Simulation summary

HSE06+D3 predicts that Au1 Cu1 Si1 Te4 Zn1 (space group I-4) has a V/N of 26.7 Å³/atom.